Task: estimate the r²SCAN result for Ag₃AsS₄ [Pmn2₁, #31].
Answer: shear elastic modulus 12 GPa and tensile modulus 34 GPa

Task: estimate the MPB, on r2SCAN+rVV10 with the gap of HSE06 result for Cd₂GeTe₂Se [R3m, #160].
Answer: minimum waveguide pitch (two guides, λ = 1550 nm) 980 nm

Q: What does r²SCAN give for HfGeS₄ [C2/m, #12]?
A: The calculated density is 4.29 g/cm^3, the formation energy ΔEcp relative to the most competing phases is 81 meV atom⁻¹ and the cohesive energy per atom is 4.70 eV atom⁻¹.

Q: What does HSE06 give for Sc₂S₃ [Fddd, #70]?
A: The net magnetic moment μ is 0.00 μB/atom.

Task: estimate the AMSET (on r2SCAN's bands) result for B1 BaO (wavelength: 248, thickness: 2000, diameter: 80, bias: 5, gap: HSE06, bands: semilocal, permittivity: 34) (remark: with an input set by hand).
Answer: electron mobility in the photodiode 28.9 cm²/(V s) and mobility μp of holes in the photodiode material 8.3 cm²/(V s)

Task: estimate the r2SCAN+rVV10 result for the (112̄0) surface of Bi₄PdTe₃ [R3m, #160].
Answer: E_surf 0.49 J/m^2

Task: estimate the GGA-PBEsol result for Cs₃Na₃Be₃(BO₃)₄ [R3m, #160].
Answer: calculated density 3.48 g/cm^3

Q: What does r²SCAN give for Mo₅Si₂As [Fmmm, #69]?
A: The shear elastic modulus is 102 GPa and the tensile modulus is 268 GPa.

Q: What does HSE06 give for Sr₂Ga₂O₅ [Ima2, #46]?
A: The net magnetic moment μ is 0.00 μB/atom.

Q: What does r²SCAN give for Fe₁₂GaSi₃ [R3̄m, #166]?
A: The E_form is -0.16 eV atom⁻¹.

Task: estimate the r2SCAN+rVV10 result for Ag2Ti2O2(AsO4)(PO4) [Pna21].
Answer: net magnetic moment μ 0.00 μB/atom

Q: What does r²SCAN give for Tl₂BiInSe₄ [R3̄m, #166]?
A: The ion-clamped dielectric constant is 13.31, the minimum optical vibrational frequency is 31 cm-1, the frequency of the highest optical mode at the Γ point (LO–TO splitting included) is 188 cm-1, the largest principal refractive index is 3.79 and the average transverse effective charge of indium is 4.55 e.

Q: What does r²SCAN give for Pb₄Ti₃VO₁₂ [I4mm, #107]?
A: The compression modulus is 73 GPa.

Q: What does Boltzmann equation in r2SCAN give for Nd₇Mn₉O₂₈ [Pm, #6] (temperature: 300) (remark: without scattering by spins)?
A: The mean κ_lat at room temperature obtained by solving the phonon Boltzmann equation with r2SCAN force constants is 3.93 W/(m K), the lowest principal lattice thermal conductivity at room temperature from the phonon Boltzmann equation with r2SCAN force constants is 3.53 W/(m K) and the κph anisotropy ratio (max/min, 300 K, r2SCAN-BTE) is 1.26.

Q: What does r²SCAN give for the (112̄0) surface of Cu₃WSbTe₃ [R3m, #160]?
A: The ionization potential (IP) is 4.20 eV.

Q: What does HSE06 give for BaLa₃LuSi₃O₁₃ [P6₃, #173] (temperature: 300)?
A: The maximum directional lattice thermal conductivity κ_lat at room temperature with the HSE06 hybrid functional is 2.35 W/(m K), the κL,avg (300 K, isotopically pure, BTE, HSE06) is 2.21 W/(m K), the 4ph share of the total scattering rate of heat-carrying phonons at room temperature (HSE06 phonon BTE) is 9.3 %, the Λ at κ_cum/κL = 0.5 (HSE06 phonon BTE, 300 K) is 37.5 nm, the lattice thermal conductivity κa at room temperature (Boltzmann transport, HSE06 hybrid functional) is 2.13 W/(m K) and the κL along b at room temperature (BTE, HSE06) is 2.13 W/(m K).

Q: What does r²SCAN give for SrGe3Si4 [R-3m]?
A: The net magnetic moment μ is 0.00 μB/atom.

Q: What does HSE06 give for BeAsP [C2/c]?
A: The mean atomic volume is 17.2 Å3/atom.

Task: estimate the HSE06, with r2SCAN's spin-orbit correction result for PbSn₇O₁₆ [P2, #3].
Answer: calculated photodiode Eg 2.67 eV

Q: What does r²SCAN give for HfPt₁₅In₂Sn₂ [P4/mmm, #123]?
A: The mean atomic volume is 16.2 Å3/atom.

Task: estimate the anisotropic Eliashberg theory in r2SCAN result for YZr₂N₃ [P4/mmm, #123] (spin-orbit: if heavy).
Answer: superconducting transition temperature from anisotropic Eliashberg theory in r2SCAN, including any correction for spin-orbit coupling 13.7 K

Task: estimate the r²SCAN result for Ba₁₆Ga₈TaNb₇O₄₈ [I4mm, #107].
Answer: net magnetic moment μ 0.00 μB/atom

Task: estimate the DD-RSH-CAM with spin-orbit coupling result for LiGe₂Br₅ [Cm, #8].
Answer: calculated DD-RSH-CAM Eg(min. direct) − Eg(fundamental) 0.06 eV

Task: estimate the r2SCAN+U result for MgVO2 [I41/amd] (remark: without scattering by spins).
Answer: a-axis lattice thermal conductivity κ_lat at room temperature (r2SCAN+U, phonon BTE) 33.80 W/(m K), lattice thermal conductivity along the b axis at room temperature (BTE, r2SCAN+U) 33.80 W/(m K), r²SCAN+U Boltzmann transport lattice thermal conductivity κ_lat along [001] at room temperature 32.64 W/(m K), r2SCAN+U Boltzmann-transport lattice thermal conductivity κl along the highest-κ direction at room temperature 33.80 W/(m K) and average κL at room temperature without isotope scattering (r2SCAN+U, phonon BTE) 34.10 W/(m K)